DFT results

Crystal & Symmetry & System & Functional & Result \\
\hline
CaAu$_{10}$Zn$_{2}$ & #69 & - & r2SCAN & mean Bader basin volume (Ca) 13.8 Å³; mean Bader basin volume (Au) 20.2 Å³; mean Bader basin volume (Zn) 11.4 Å³ \\
V$_{2}$MnNiIr$_{2}$Al$_{2}$ & #115 & 193Ir Mössbauer parameters & r2SCAN & mean isomer shift against Ir metal 1.18 mm/s \\
MgZnTe$_{2}$ & #156 & - & r²SCAN+rVV10 & mean electron effective mass 0.15 electron masses \\
CrRhIr & I4mm & - & r2SCAN & sizes of spin moments (with spin-orbit coupling, Cr) 2.53 μB \\
MgZn2Al2 & I4/mmm & - & r2SCAN & elastic constant (C11) 103 GPa; elastic constant (C12) 74.6 GPa; elastic constant (C13) 32.4 GPa; elastic constant (C33) 171 GPa; elastic constant (C44) 34.6 GPa; elastic constant (C66) 31.5 GPa \\
BaFeF6 & I4/mmm & - & r²SCAN+U & electron mass (in the ab plane) 2.7 m_e; electron mass (along c) 1.0 m_e \\
Hf$_{2}$CuGe$_{2}$ & #12 & - & r2SCAN & nearest neighbours (Cu–Ge) 2.36 Å; nearest neighbours (Hf–Ge) 2.74 Å \\
C$_{3}$H$_{10}$Cl$_{2}$N$_{2}$ & #14 & - & r²SCAN+rVV10 & energy above hull 298 meV/atom; cohesive energy 3.69 eV/atom; density 1.53 g/cm³ \\
VIrPd$_{2}$ & #40 & - & r2SCAN & sizes of spin moments (with spin-orbit coupling, V) 0.94 μB \\
La$_{2}$Ag & #139 & - & r2SCAN & reflectance (450 nm) 56 %; reflectance (550 nm) 60 %; reflectance (633 nm) 64 %; reflectance (650 nm) 63 % \\
Y3Co11B4 & P6/mmm & - & r2SCAN & electrons per atom (filled shells, Y 4d) 2.3; band centre from the Fermi level (filled shells, Y 4d) -2.82 eV; electrons per atom (filled shells, Co 3d) 7.8; band centre from the Fermi level (filled shells, Co 3d) -2.47 eV; electrons per atom (filled shells, B 2p) 2.7; band centre from the Fermi level (filled shells, B 2p) -4.04 eV \\
Fe$_{2}$IrCu & #65 & - & r2SCAN & sizes of spin moments (with spin-orbit coupling, Fe) 3.13 μB \\
EuY$_{2}$F$_{8}$ & #8 & - & r2SCAN & mean Bader charge (Eu) 1.74 e; mean Bader charge (Y) 2.41 e; mean Bader charge (F) -0.82 e \\
Cu(O2)F3 & P2/m & - & r²SCAN+rVV10 & net magnetic moment 0.0 μB per atom \\
Pd$_{2}$CuAg$_{6}$ & #12 & - & r2SCAN & states at the Fermi level 0.29 per eV per atom \\
Zr$_{2}$NiCu$_{3}$Al$_{2}$ & #156 & - & r2SCAN & mean Bader charge (Zr) 1.57 e; mean Bader charge (Ni) -1.73 e; mean Bader charge (Cu) -1.34 e; mean Bader charge (Al) 1.31 e \\